Pd2AgZn2 (space group P4/mbm) was studied in DFT-r2SCAN, where its Pd 4d orbital occupancy per atom equals 9.6, its centre of gravity of the occupied Pd 4d states with respect to the Fermi energy equals -3.06 eV, its Ag 4d orbital occupancy per atom equals 9.9, its centre of gravity of the occupied Ag 4d states with respect to the Fermi energy equals -4.61 eV, its Zn 3d orbital occupancy per atom equals 10 and its centre of gravity of the occupied Zn 3d states with respect to the Fermi energy equals -7.38 eV.
Ba2Pd3Ga4Sn (space group P-4m2, #115) was studied in DFT-r2SCAN, where its product of resistivity and electron mean free path along the least favourable axis equals 46.4 ×10⁻¹⁶ Ω m².